Computed values

1. hexagonal Zr2PbP in P6_3/mmc, -1.5% biaxial strain in (10-10), no Poisson relaxation: r2SCAN (remark: doubtful: the average over energy may be far from the value at the Fermi level itself, and can even change the other way) density of states within about 0.2 eV of the Fermi level 0.707 states/eV per atom
2. trigonal SrCa3Cu4 in P3m1, +2% uniaxial strain parallel to [1-100]: optB88-vdW calculated band gap 0.00 eV
3. orthorhombic Cu5AuAg2In6Sn2 in Fmm2, ε_biax = +2.4% in the (010) plane: PBEsol calculated band gap 0.00 eV
4. rhombohedral NiNa2Mn2O6 in R3, at the lattice parameters of NiAg2Mn2O6: PBEsol net moment 0.18 μB/atom